An O atom (bonded to 1 In, 1 Ga and 2 Zn; 3.18 Å from the defect) at an O vacancy holding one H (charge +1; as H on metal; the missing O was bonded to 1 In and 3 Zn; nearest metals Zn at 1.9 Å, Zn at 2.3 Å, In at 2.6 Å, Zn at 2.9 Å and Ga at 3.2 Å) in amorphous phase of InGaZnO4 (270 K/ps quench) was studied in r2SCAN (remark: such values missed their lab check; a learned potential made the glass; includes a lasting rearrangement of the glass), where its NQCC C_Q for ¹⁷O equals 2.64 MHz and its EFG tensor asymmetry equals 0.75.